First-principles data

Formula & Case & Theory & Remark & Result \\
\hline
vacuum-separated ZrO$_{2}$ (010) slab containing 6 cation planes and constructed from the nonpolar orthorhombic structure (space group Pbcn) & 1 adsorbed H$_{2}$O per face per 26 Å² surface unit cell, indices based on a 5.0 × 5.6 × 5.2 Å unit cell & r²SCAN+rVV10 & not checked against measurements; the Pbcn crystal isn't quite a minimum; it may have no barrier to the lower form; only metastable & spacing between cation layers 1 and 2 (counted from the surface, mean of both faces) 2.842 Å; spacing between cation layers 2 and 3 (counted from the surface, mean of both faces) 2.843 Å; spacing between cation layers 3 and 4 (counted from the surface, mean of both faces) 2.838 Å \\
a free-standing (100) film of 8 cation layers cut from rock salt (Fm-3m) AlN & 2×2 cell, with 2 HF taken up on each face per 32 Å² cell & r²SCAN+rVV10 & not checked against measurements; it may have no barrier to the lower form; only metastable & spacing between cation layers 1 and 2 (counted from the surface, mean of both faces) 2.074 Å; spacing between cation layers 2 and 3 (counted from the surface, mean of both faces) 2.013 Å; spacing between cation layers 3 and 4 (counted from the surface, mean of both faces) 2.017 Å; spacing between cation layers 4 and 5 (counted from the surface, mean of both faces) 2.017 Å \\